aqueous [In(C2O4)2(H2O)2]⁻, distorted octahedral, singlet, ligand bound by 4 carboxyl O; ligand, in any protonation state: oxalate by ωB97M-V/SMD//B3LYP-D4 with no outer waters => minimum Wiberg bond order between In and a carboxyl O of the ligand 0.36, maximum In–O(carboxyl) Wiberg bond index (WBI) 0.37, In–O(water) Wiberg bond order 0.28